Calculated properties

Task: estimate the PBEsol on r2SCAN geometries result for the recoil ejection of Al from the surface of initially bare Al(111), then modified (added O: 14.5 per nm²) (kick along the outward normal to the Al atom, which has 9 Al-Al and 3 Al-O bonds to the surface and lies 0.72 Å below the highest atom, 0.83 nm² cell at 0 K) (remark: the same calculation in r2SCAN missed its lab check on differences between elements' cohesive energies).
Answer: frozen-atom removal energy (to take neutral Al far away with every atom frozen) 7.86 eV

Task: estimate the LDA result for AbC BaC-stacked HfSSe on HfSe2, with HfSSe ordered S-Hf-Se from the bottom (sites labeled bottom to top, uppercase for anions and lowercase for cations, strained to the same lattice parameter) (remark: not checked against measurements).
Answer: valence band maximum relative to the vacuum above -5.584 eV and conduction band minimum relative to the vacuum above -5.413 eV